Formula	Symmetry	System	Method	Remark	Result
ordered Hf₀.₅Zr₀.₅O₂	Pc, monoclinic	Y–Ga complex (Y_Hf–Ga_Hf), compositionally ordered alloy	PBE0	-	binding energy of the complex (> 0 is attractive) for (Ga_Hf-Y_Hf)′ from Ga_Hf× + Y_Hf′ 0.17 eV; binding energy of the complex (> 0 is attractive) for (Ga_Hf-Y_Hf)′′ from Ga_Hf′ + Y_Hf′ -0.06 eV
wurtzite zinc oxide	P6₃mc, hexagonal	vacancy–Si complex (Va_O–Si_Zn)	PBE0	-	binding energy of the complex (> 0 is attractive) for (Si_Zn-Va_O)•• from Si_Zn•• + Va_O× -1.17 eV
corundum (alumina)	-	N–Ge complex (N_O–Ge_Al)	PBE0	-	binding energy of the complex (> 0 is attractive) for (Ge_Al-N_O)•• from Ge_Al• + N_O• -0.06 eV; binding energy of the complex (> 0 is attractive) for (Ge_Al-N_O)• from Ge_Al• + N_O× 0.40 eV; binding energy of the complex (> 0 is attractive) for (Ge_Al-N_O)× from Ge_Al• + N_O′ 1.37 eV; binding energy of the complex (> 0 is attractive) for (Ge_Al-N_O)′′ from Ge_Al′ + N_O′ -0.27 eV
monoclinic hafnium oxide	P2₁/c, monoclinic	Y–Sr complex (Y_Hf–Sr_Hf)	DFT-HSE06	the host may rearrange around Sr_Hf–Y_Hf(0); the host may rearrange around Sr_Hf(+1)	binding energy of the complex (> 0 is attractive) for (Sr_Hf-Y_Hf)× from Sr_Hf• + Y_Hf′ 0.52 eV